Computed values

compound & space group & theory & result \\
\hline
TiV$_3$Mo$_2$Si$_2$ & C2, No. 5 & DFT (r2SCAN) & volume 13.7 Å³/atom \\
xenotime-type scandium(III) phosphate & - & r²SCAN+rVV10 & shear modulus 91 GPa; Young's modulus 233 GPa \\
calcium diboride & P6/mmm, No. 191 & r²SCAN, harmonic & lowest optical phonon at Γ (negative if imaginary) by r2SCAN 274 cm⁻¹; highest phonon at Γ without the LO shift by r2SCAN 660 cm⁻¹; lowest phonon among the waves that double the cell (negative if imaginary) by r2SCAN 159 cm⁻¹; most imaginary phonon (negative, or 0 if there is none) by r2SCAN 0 cm⁻¹; top of the phonon spectrum by r2SCAN 663 cm⁻¹; mean phonon frequency by r2SCAN 401 cm⁻¹ \\
CuNbMoTe4 & Pbcm & hybrid DFT (HSE06) & calculated band gap 0.59 eV \\